Calculated properties

Al₃Sc intermetallic (space group Pm3̄m), migration of the He interstitial | r²SCAN + harmonic transition-state theory (remark: not checked against measurements; most of the impurity would be trapped at vacancies, so a measured diffusivity would be lower) | log10 of the diffusion coefficient in m²/s at 100 °C -19.1 | log10 of the diffusion coefficient in m²/s at 400 °C -12.9 | log10 of the diffusion coefficient in m²/s at 800 °C -10.1 | activation energy for diffusion from the Arrhenius slope at 400 °C 1.02 eV | log10 D_0 (D_0 in m²/s, T = 400 °C) -5.3
nickel silicide (NiSi) (space group Pnma), migration of the H interstitial, along [100], the slowest diffusion direction, tunneling neglected | PBEsol + harmonic transition-state theory on rescaled r²SCAN geometries and vibrations (remark: not checked against measurements) | log10 of the diffusion coefficient in m²/s at 100 °C -12.1 | log10 of the diffusion coefficient in m²/s at 400 °C -9.3 | log10 of the diffusion coefficient in m²/s at 800 °C -8.1 | activation energy for diffusion from the Arrhenius slope at 400 °C 0.44 eV | log10 D_0 (D_0 in m²/s, T = 400 °C) -6.0